DFT results

Formula  Space group  Case  Functional  Result
GaAl₁₁Cu₆Ir₆  P1, #1  middle pair  DFT (PBEsol)  mean density of states in a window of roughly ±0.4 eV centred on EF 0.096 states/eV per atom
HfTa5W6  Immm  (001) surface, 6.8 Å film  DFT-LDA  WF 4.75 eV